First-principles data

Compound & Symmetry & System & Theory & Work function [eV] \\
\hline
Ca$_2$RhPtZn & Imm2 & (011) surface plane, outermost layer a half layer of Zn, subsurface Rh & r²SCAN & 3.6 \\
Mg2B25 & P-4n2 & (110) surface, ending in 2 B over 2 B and 2 B & r²SCAN & 4.7 \\